DFT results

With SevenNet-l3i5 (machine-learned potential), we obtain for NbSiC2 in R3m a lowest optical phonon at the zone centre (negative if imaginary) of 146.7 cm⁻¹. Calculations on a nanosheet of BiSbS3 in C2/m (N = 2 layers) with PBE+D3(BJ) yield an electron affinity of 4.92 eV. With GGA-PBE, we obtain for a substitutional cadmium impurity at the aluminum site in a sheet of MgAl2H8 (1 out of 8) a largest spin moment on one atom of 0.303 μB. With GGA-PBE, we obtain for the (11-20) facet of FeCo in P-6m2 (film thickness 7.3 Å) (remark: doubtful) a work function of 4.35 eV. Calculations on Ag substituting for Sr in rock-salt SrO in Fm-3m (6.25% Ag) with GGA-PBEsol (remark: doubtful) yield a net spin moment of the cell of 1 μB and a largest spin moment on one atom of 0.236 μB. With GGA-PBEsol, we obtain for a substitutional cadmium impurity at the indium site (site 2 of 5) in In5Al3P4As4 in P1 (1 out of 10) a substitution energy of 0.74 eV. With GGA-PBE, we obtain for a substitutional arsenic impurity at the selenium site in hexagonal FeSe (x_As = 6.25%) a density of states within about 0.4 eV of the Fermi level of 1.112 states/eV per atom, a spin polarisation near the Fermi level of -43.66 %, a net spin moment of the cell of 36.68 μB and a largest spin moment on one atom of 2.413 μB. Calculations on the (100) facet of RuAl2 in I4/mmm (film thickness 15.6 Å) with RPBE yield a work function of 3.97 eV.